Al2SiO5 (Cmcm), carriers: holes by full matrix elements in PBEsol, on HSE06's bands -> mobility of holes computed using the full matrix elements 14 cm²/(V s)